DFT results

We ran TASK on r2SCAN+rVV10 geometries on 2H-MoSe2 (P63/mmc) with Ru on 4.17% of the Mo sites (6.7×10²⁰ cm⁻³) (bulk layered crystal, periodic array of neutral dopants, at the undoped r2SCAN+rVV10 lattice, site symmetry mm2, no spin-orbit coupling) (remark: not checked against measurements; another form is close in energy, and other methods may prefer it) and found that its mean energy of the Ru d level in the conduction band (above the valence band edge) is 1.78 eV, its bottom of the Ru d level in the conduction band (above the valence band edge) is 1.56 eV, its top of the Ru d level in the conduction band (above the valence band edge) is 2.09 eV, its filling of the Ru d level in the conduction band is 0.0 % and its share on Ru of the Ru d level in the conduction band is 33 %.